[PET-OMat-S (machine-learned potential)] ordered Ba0.5Sr0.5Zn2InGa in No. 38 (remark: without LO-TO splitting): highest zone-center phonon = 178 cm-1
[MACE-MPA-0 (machine-learned potential)] BaSrPtO3 in C2/m (remark: without LO-TO splitting): highest zone-center phonon = 496 cm-1
[PBEsol] HfTaGaC in No. 164, +1% (11-20) biaxial strain (remark: without LO-TO splitting): highest zone-center phonon = 665 cm-1
[PBEsol] Mn2FeGa in No. 216, (001)-plane biaxial strain: -3%, cell clamped out of plane (remark: doubtful; without LO-TO splitting): highest zone-center phonon = 312 cm-1
[r2SCAN] CaAuNiGe2 in No. 119 (remark: without LO-TO splitting): highest zone-center phonon = 235 cm-1
[HSE06+D3] RhGaBr6 in No. 5 (remark: without LO-TO splitting): highest zone-center phonon = 272 cm-1
[r2SCAN] HfPtCu2 in No. 123 (remark: without LO-TO splitting): highest zone-center phonon = 186 cm-1
[PET-MAD-S 1.6 (machine-learned potential)] Ta2VN3 in No. 194 (remark: without LO-TO splitting): highest zone-center phonon = 591 cm-1
[PBEsol] Sr2AlNbO6 in No. 123 (remark: without LO-TO splitting): highest zone-center phonon = 756 cm-1
[PBEsol] ordered Mg0.25Cd0.75Se in No. 156 (remark: without LO-TO splitting): highest zone-center phonon = 286 cm-1
[r2SCAN] NbCo3Al2 in P4/mmm, at 10 GPa (remark: without LO-TO splitting): highest zone-center phonon = 426 cm-1
[BEEF-vdW] ordered Cd0.25Hg0.75Te in No. 121 (remark: without LO-TO splitting): highest zone-center phonon = 133 cm-1